Calculated properties

We ran DD-PBE0 on HSE06 geometries on the Cd–Cd complex (CdIn–CdIn) in zincblende InP (charge -1, spin 1/2, about C2v symmetry, nucleus: In with 4 P at 2.54 to 2.57 Å, 4.88 Å from the atom with the most spin, mean of 4 alike) (remark: probably depends on the cell's size) and found that its net spin within the atom's Voronoi cell is -0.001 electrons.
When Mo substituting for Si at the 90° Shockley partial in Si [Fd$\bar{3}$m] (Burgers vector 1/6⟨112⟩, line along ⟨110⟩, glide plane (111), core structure: glide set, with the double-period reconstruction, one defect per 15.4 Å of line) is calculated with r2SCAN, the shortest bond length of Mo at the dislocation core in the -1 charge state is 2.32 Å, the Löwdin atomic charge of Mo at the dislocation core (defect charge state -1) is 0.26 e, the Hirshfeld magnetic moment of Mo at the dislocation core in charge state -1 is 0.76 μ_B, the distance r from the core center, most stable site, charge state -1 is 0.3 Å and the excess Voronoi cell volume in the defect-free core at its preferred segregation site (charge state -1) is 2.3 %.
We ran HSE06 ΔSCF on r²SCAN+rVV10 geometries on a C atom (bonded to 2 O and C) of intact adsorbed tBuCOOH on hydroxylated m-ZrO$_{2}$($\bar{1}$11) at a bridging OH coverage of 4.5 nm⁻² (areal coverage of 0.75 per square nanometer) (remark: not checked against measurements; at best metastable, as a reacted form is lower; less sure, as electrons probably drifted into a level that the hole pulls down) and found that its core-level C 1s binding-energy shift (relative to C bonded to 2 O and C in gaseous tBuCOOH) is -0.71 eV.
When antipolar orthorhombic (Pbca) Hf0.5Zr0.5O2 with Ga on 12.5% of the cation sites and compensating vacancies on 3.12% of the O sites (clamped to the polar phase's (001) plane at +2% biaxial strain, in its own lowest orientation, one quasi-random Hf14Zr14Ga4O62 cell) is calculated with r2SCAN (remark: not checked against measurements), the min(a$_{pc}$, b$_{pc}$, c$_{pc}$) is 4.920 Å, the second-longest pseudocubic lattice parameter is 5.127 Å and the longest pseudocubic axis is 5.377 Å.
When a substitutional C impurity at the Si site (CSi) in β-Si$_{3}$N$_{4}$ (spin state with total moment 1 μB for defect charge +1 and 0 μB for defect charge 0) is calculated with r²SCAN + one-dimensional multiphonon theory with HSE06 coupling (remark: one vibration describes it poorly; one charge would lose its carrier to a band; from an extrapolated curve; such values missed their lab check badly, and real capture can be far faster), the direct nonradiative multiphonon hole capture cross section at T = 300 K, initial charge state 0 is 9.5e-23 cm².
We ran r²SCAN on r²SCAN+rVV10 geometries on a C atom (in C8H24N4Ta; bonded to 3 H and N; one of 8 alike) of the adsorbed product of the step O-H* + Ta(NMe2)5 → O-Ta(NMe2)4* + HNMe2 on hexagonal La$_{2}$O$_{3}$(0001) hydroxylated to 10.0 OH groups/nm² (areal coverage of 0.83 per square nanometer) (remark: one of several forms of this termination; the surface is metastable, as it has a lower form; the product may have lower forms; a little less sure, as it converged slowly) and found that its final-state partial charge on C from Bader analysis, including the charge of the core hole is -0.74 e and its Bader electron gain ΔN of the adsorbate in response to core ionization (overestimates the transferred charge) is 0.17.
When CHCC* dissociation to CCC* + H* on the CoSi$_{2}$(110) surface exposing both Co and Si is calculated with optB88-vdW//rev-vdW-DF2 (remark: the same calculation in rev-vdW-DF2 missed its lab check), the reaction barrier measured from the adsorbed reactant is 1.49 eV.
When W substituting for Sc at the coincidence interface of Al3Sc(111) with Ru(0001) (one solute atom per 0.87 nm², matched at 3:13 surface cells, rotated by 16.1°, Ru strained by 2.7% and 2.7%) is calculated with r2SCAN (remark: this method missed its lab check; an idealized interface, with no sites tried inside the Ru; the conductor would break within itself first), the Rice-Wang ΔW$_{sep}$ per solute, solute retained on the cleaved Ru surface (< 0 embrittling) is 3.08 eV and the Δ(2γ_int), solute on the Ru fracture surface is 0.57 J m⁻².
When gaseous Hf(NMe2)3(SMe) (name: tris(dimethylamido)(methanethiolato)hafnium) is calculated with ωB97M-V//ωB97X-D3(BJ), the positive-ion energy change on relaxing from the neutral's geometry is -0.66 eV.
When Re on Al's site in ScAl7N8 [Cm] (an ordered alloy, on the 2a site with 4 N neighbours at a mean 1.91 Å) is calculated with r2SCAN (remark: the spin is unsure), the unpaired electron count at charge +4 is 0.0, the unpaired electron count at charge +3 is 1, the unpaired electron count at charge +2 is 2, the Re local moment for q = +3 (PAW sphere) is 0.75 μ_B and the Re local moment for q = +2 (PAW sphere) is 1.52 μ_B.
When a Cl atom (in Cl3Ti; bonded to Ti; Cl-Ti 2.19 Å) of the adsorbed product of the step TiCl4 → TiCl3* + Cl* on clean (100) surface of germanium with p(2×2) ordering of buckled dimers (areal coverage of 0.78 per square nanometer) is calculated with HSE06 ΔSCF on r²SCAN+rVV10 geometries (remark: its lab check passed, but had no case like this; the product may have lower forms; less sure, as electrons probably drifted into a level that the hole pulls down), the Cl 2p3/2 core ionization energy (relative to the vacuum level of the surface with no adsorbate, calibrated using one experimental peak) is 203.93 eV.
When the dissociation of adsorbed IrF$_{6}$ into adsorbed IrF$_{5}$ and F on B-precovered Ir(111) (21.3 B atoms per nm²) (1.03 nm² surface supercell) is calculated with optB88-vdW//rev-vdW-DF2 (remark: the same calculation in rev-vdW-DF2 missed its lab check on clean surfaces' barriers; the surface itself rearranges; the search may have missed a lower arrangement of the layer), the E$_{TS}$ − E(gas-phase reactant) is -4.87 eV.
When an In atom (bonded to 6 O; 3.91 Å from the defect) at an O vacancy holding one H (charge -1; as H on metal; the missing O was bonded to 2 In, 1 Ga and 1 Zn; nearest metals In at 1.7 Å, Ga at 1.8 Å, Zn at 2.3 Å, In at 2.5 Å and Zn at 3.8 Å) in amorphous 4:1:1 indium-gallium-zinc oxide is calculated with HSE06 on r²SCAN geometries (remark: such values missed their lab check, which had only other elements; a learned potential made the glass; metals trap two of the electrons, and in HSE06 such forms are almost never as stable as charge +1), the indium-115 quadrupolar coupling C_Q is -98 MHz.
When an O atom (neighbours Ga at 1.88 Å (which has 4 O), Zn at 1.94 Å (4 O), Zn at 2.03 Å (5 O), In at 2.26 Å (5 O)) in amorphous 1:1:2 indium-gallium-zinc oxide (undefected host, quenched structure no. 6, broadening width 1 eV, energies corrected to reproduce the experimental peak in ZnO) is calculated with r²SCAN with a full core hole (remark: not checked against measurements; a learned potential made the glass), the oxygen K-edge photoabsorption cross section at peak 1 of 4 is 1.06 Mb, the O K-edge XANES peak height (absolute cross section, 2nd of 4 peaks) is 0.88 Mb, the O K-edge XAS peak height (absolute cross section, 3rd of 4 peaks) is 0.89 Mb and the cross section at the 4th of 4 maxima in the O K-edge XANES is 0.58 Mb.
When the reaction ScCp3* → Sc(cyclo[CCHCHCHCH])Cp2* + H* on Al/Sc-terminated Al3Sc(111) precovered with 10.3 Sc per nm² (2.03 nm² surface supercell) is calculated with optB88-vdW//rev-vdW-DF2 (remark: the same calculation in rev-vdW-DF2 missed its lab check on clean surfaces' barriers; the barrier may be far too high, as the top wasn't joined to the reactant; no saddle, as the path falls straight to the products; further bonds break past the saddle), the maximum energy along the proposed reaction path, relative to the gas-phase reactant is -3.63 eV.
When an added helium atom in amorphous Ti$_{35}$Si$_{22}$N$_{43}$ (in one cell, at the highest saddle of the easiest endless path, with nearby atoms Si 1.95, N 1.97, N 1.99, Si 2.09, N 2.25, Ti 2.34, Ti 2.93 Å away) is calculated with r2SCAN (remark: a learned potential made the glass), the Bader charge on He is -0.09 e, the approx. partial volume V_He is 4.5 Å^3, the cell magnetic moment with He minus without He is 0.47 μ_B and the maximum host-atom displacement (N atom) is 0.40 Å.
When ClF$_{3}$ adsorbed on chlorinated m-HfO$_{2}$($\bar{1}$11) (2.3 nm⁻² terminal Cl, 6.9 nm⁻² bridging Cl) (intact molecule, surface coverage 0.76 nm^-2) is calculated with r²SCAN+rVV10 (remark: not checked against measurements; partly dissociated, with a bond stretched by over 18%; at best metastable, as a reacted form is lower in r2SCAN+rVV10), the adsorption energy (negative if bound) is -0.71 eV.
We ran HSE06 ΔSCF on r²SCAN+rVV10 geometries on a surface Cu atom (bonded to O, and to F of the adsorbate; 1.1 Å below the adsorbate-free surface's top heavy atom; one of 4 alike) beside reacted NF3 (split into NO (with O from the slab, with no bond to the surface) and 3 × F (on Cu)) on clean Cu$_{2}$O(111) (areal coverage of 0.81 per square nanometer) (remark: its lab check passed, but had no case like this; another termination may be more stable; the surface is metastable, as it has a lower form; includes a rearrangement of the slab; its calibration, in a metal, may not carry over; other products may be lower; less sure, as electrons probably drifted into a level that the hole pulls down; less sure for a transition metal in a compound) and found that its Cu 2p3/2 core ionization energy (relative to the vacuum level of the surface with no adsorbate, calibrated using one experimental peak) is 936.87 eV.
When the aqueous reaction Si(CH3)3(NHSiF3) + HF → Si(CH3)3(NH2) + SiF4 (undissociated molecules at 1 mol/L in pure water, no explicit solvent) is calculated with LC-ωPBE-D3(BJ)/SMD//B3LYP-D4 (remark: checked against only a few measurements; the continuum hydrates HF too weakly), the Gibbs free energy change for the reaction at 25 °C is -22.7 kJ/mol.
We ran DLPNO-CCSD(T)/CBS//B3LYP-D4 plus ωB97M-V/SMD solvation on the cleavage of the Si–O bond by aqueous HF$_{2}$⁻ in the Si(OSiH$_{3}$)F$_{2}$-OSiH$_{3}$ cluster model of SiO$_{2}$ (no additional explicit waters, 1 M etchant, associative pathway) (remark: this method missed its lab check; with so few waters the barrier may be far off) and found that its Gibbs free energy barrier at 25 °C (largest rise from the reactants or any preceding minimum) is 77.3 kJ/mol and its log10(k$_{Eyring}$/s⁻¹) per bond at 25 °C with 1 mol/L etchant is -0.8.
We ran LAK on r²SCAN geometries on a Ga atom (bonded to 4 O; 3.25 Å from the defect) at interstitial H (charge -1; as a hydroxyl; nearest metals In at 2.4 Å, Ga at 2.4 Å, Ga at 2.5 Å, Ga at 2.8 Å and Ga at 3.1 Å) in amorphous In-Ga oxide (In:Ga = 1:1) (remark: such values missed their lab check; a learned potential made the glass; it may ionize in a larger cell; metals trap two of the electrons, and in HSE06 such forms are almost never as stable as charge +1) and found that its ⁷¹Ga quadrupolar coupling constant C_Q is 18.4 MHz.
We ran RPBE on r²SCAN geometries on a substitutional Re impurity at the Si site (ReSi) in IrSi [Pnma] (remark: not checked against measurements) and found that its Re impurity formation energy, referenced to bulk Re and bulk Si is 2.91 eV.
We ran r²SCAN+rVV10//rev-vdW-DF2 on CHCCC adsorbed on the (010) surface of ScSi with mixed Sc/Si termination (lattice parameters c < a < b) (remark: the same calculation in rev-vdW-DF2 missed its lab check) and found that its E$_{f}$ (vs. CH$_{4}$(g), H$_{2}$(g)) is 6.97 eV.
We ran HSE06 on the Hf–vacancy complex (HfAl–VO) in theta-Al$_{2}$O$_{3}$ (ground-state structure at each charge state q) (remark: the supercell may bias an open shell's anisotropy; not checked against measurements) and found that its Fermi level above E$_{V}$ at which the stable charge state changes between +1 and 0, for a hydrostatic volume change of -1.5% is 4.499 eV, its Fermi level above E$_{V}$ at which the stable charge state changes between +1 and 0, for a hydrostatic volume change of +1.5% is 4.525 eV, its thermodynamic transition level ε(+1/0) relative to the valence band maximum under -2% biaxial strain in the (001) plane is 4.572 eV, its thermodynamic transition level ε(+1/0) relative to the valence band maximum under +2% biaxial strain in the (001) plane is 4.468 eV, its ε(+1/0) − E$_{VBM}$ under [100] uniaxial stress at -1% strain is 4.484 eV and its ε(+1/0) − E$_{VBM}$ under [100] uniaxial stress at +1% strain is 4.540 eV.
When the surface reaction SiH$_{2}$I$_{2}$_ad → SiHI$_{2}$_ad + H_ad on Si-terminated NiSi$_{2}$(111) in the presence of 6.1 coadsorbed I per nm² (1.15 nm² surface supercell) is calculated with optB88-vdW//rev-vdW-DF2 (remark: not checked against measurements), the ΔE$_{r}$ (each adsorbed species calculated separately) is 0.20 eV.
We ran optB88-vdW//rev-vdW-DF2 on the reaction Si(CH3)2(N(C(CH3)(NCH(CH3)2))(CH(CH3)2))* → iPr-amd* + Si(CH3)2* on Co(0001) (iPr-amd: N,N'-diisopropylacetamidinate) (remark: the same calculation in rev-vdW-DF2 missed its lab check) and found that its reaction barrier measured from the adsorbed reactant is 0.69 eV.
When an extra W atom in organosilicate glass (SiCOH) with one methyl group to three Si (q = 0, mean over supercells) is calculated with r2SCAN (remark: not checked against measurements; the glass is a bond-switching model; an electronic state is unsure; a saddle is unconfirmed; a lower path may be missing), the ΔE‡ for 10 Å migration from the lowest-energy site is 3.65 eV.
When the clean Rh(100) surface after uptake of 13.9 F atoms/nm² (surface unit cell of 1.15 nm²) is calculated with rev-vdW-DF2//r²SCAN+rVV10 (remark: r2SCAN+rVV10 missed its lab check on level shifts), the WF is 7.51 eV and the work function shift with respect to the unmodified surface is 2.14 eV.
We ran r2SCAN on Co_i in amorphous Al$_{3}$O$_{3}$N (q = +1, mean over supercells) (remark: a learned potential made the glass) and found that its Bader charge of Co at the highest-energy point of the migration path is 0.56 e, its net spin moment at the migration saddle point is 2 μ_B, its minimum Co–neighbour separation at the saddle point of the migration path is 1.85 Å and its E$_{strain}$(TS) of the amorphous host, migration is 2.31 eV.
We ran LDA on a (111)-oriented CaTiO$_{3}$/CaZrO$_{3}$ perovskite superlattice (repeat unit of 3 + 1 cation layers, cell fully relaxed in P21/c, pseudocubic a, b, c from shortest to longest, fixed-cell monodomain response at 0 K) (remark: the same calculation in r2SCAN+rVV10 missed its lab check; r2SCAN+rVV10 overestimates undoped CaTiO3's permittivity) and found that its orientationally averaged static dielectric constant is 96.0, its out-of-plane static dielectric constant is 87.6, its total (electronic + ionic) dielectric constant along a is 95.0, its static κ along the b axis is 96.5 and its c-axis static dielectric constant is 96.5.
When the etch step HF(g) → F (on 1 Ga) + H (on 1 As) (HF splitting its H-F bond, starting over Ga and As) on clean In$_{0.5}$Ga$_{0.5}$As(110) surface (1.46 nm² supercell) is calculated with r²SCAN+rVV10 (remark: the alloy is an ordered stand-in; charges from the smooth valence density), the Bader charge on the reacting As in the TS is -0.64 e, the Bader charge on the reacting Ga in the TS is 0.93 e, the Bader charge on the reacting F in the TS is -0.74 e and the Bader charge on the reacting H in the TS is 0.31 e.
When the B–Mg complex (BC–MgSi) in 4H-SiC (C(k) and Si(k) sites, spin moment 0 μB in the -1 charge state and 1 μB in the -2 charge state, with the -1 state in a metastable geometry) is calculated with r2SCAN (remark: such values missed their lab check), the 0 K emission peak width (FWHM) for capture of a CBM electron by the -1 charge state is 0.41 eV and the emission FWHM at 0 K for hole capture in charge state -2 is 0.37 eV.